HSE06 on r2SCAN geometries predicts that an In atom (bonded to 6 O; 3.11 Å from the defect) at interstitial H (charge -1; as H on metal; nearest metals Zn at 1.8 Å, In at 1.9 Å, Zn at 2.5 Å, Ga at 2.8 Å and In at 3.1 Å) in reduced-density amorphous InGaZnO4 (ρ = 5.53 g cm⁻³) (remark: such values missed their lab check, which had only other elements; a learned potential made the glass; usually not the lowest form at this charge) has a ¹¹⁵In C_Q of 249 MHz.